DFT results

formula, space group, case, functional, result
HfZrSi2O8, I-4m2, +1.6% biaxial strain in the (001) plane, PET-MAD-S 1.6 (machine-learned potential), E_strain 6.643 meV atom⁻¹; mean biaxial stress (tension positive) 5.847 GPa
half-Heusler TiCoSb, F-43m, at 2 GPa, r2SCAN+rVV10, theoretical band gap Eg 1.2 eV